According to MACE-MPA-0 (machine-learned potential), CrTi2HfN4 (chromium titanium hafnium nitride) [#47] has a lowest optical phonon at the zone centre (negative if imaginary) of 113.7 cm⁻¹.
According to SevenNet-0 (machine-learned potential), Ta2CN [#187] (+2.4% uniaxial strain parallel to [0001]) has a lowest optical phonon at the zone centre (negative if imaginary) of 83.30 cm⁻¹.
According to PBE, a 2D slab of MoTe2 (molybdenum telluride) (ε_biax = +2.4% in plane) has a lowest optical phonon at the zone centre (negative if imaginary) of 112.4 cm⁻¹.
At the MACE-MPA-0 (machine-learned potential) level, Pb2HfNbO6 (lead hafnium niobium oxide) [#225] shows a lowest optical phonon at the zone centre (negative if imaginary) of -117.5 cm⁻¹.